{"compound": "GaAlB2N4", "space_group": "Cm", "method": "GGA-PBEsol", "frequency of the lowest Γ-point optical mode (negative values denote imaginary frequencies) [1/cm]": 188.5, "average ε∞": 5.154}
{"compound": "(100) LaNiBN surface", "space_group": "P4/nmm", "system": "7.4 Å film", "method": "GGA-PBE", "remark": "doubtful: it includes the strain energy of another functional's geometry", "surface energy γ [J m-2]": 1.48}
{"compound": "HfZrTi2S8", "space_group": "Pm", "system": "point defect Ta_Ti (site 1 of 2), 1 in 4", "method": "GGA-PBE", "remark": "doubtful: it includes the strain energy of another functional's geometry", "substitution energy E_sub [eV]": 1.00}
{"compound": "(100) ordered Hf0.5Ti0.5O2 surface", "space_group": "C2/m", "system": "18.1 Å film", "method": "r²SCAN", "remark": "doubtful: it includes the strain energy of another functional's geometry", "surface energy γ [J m-2]": 1.07}
{"compound": "HfZrSn2Se8", "space_group": "C2", "method": "PET-OMat-S+D3(BJ) (machine-learned potential)", "atomic volume [Å³ per atom]": 29.8}
{"compound": "Hf3GeO8", "space_group": "P-43m", "system": "neutral F interstitial, 24-atom cell", "method": "DFT-LDA", "remark": "doubtful: the moment doesn't fit the electron count, so bands are partly filled on this k-mesh", "net magnetic moment of the simulation cell (spin only) [Bohr magnetons]": 0.824, "max. atomic spin moment ms [Bohr magnetons]": 0.057}
{"compound": "Mg2SiGeO6", "space_group": "Cm", "system": "neutral O vacancy (next to 2 Ge, 1 Mg and 1 Si), 30-atom cell", "method": "GGA-PBE", "average displacement of first-nearest-neighbor atoms away from the defect site [Å]": -0.052, "maximum atomic displacement in the host lattice [Å]": 1.117}
{"compound": "SnSi2Ge3", "space_group": "P3m1", "method": "PET-OMat-S (machine-learned potential)", "heat of formation [eV atom⁻¹]": 0.08}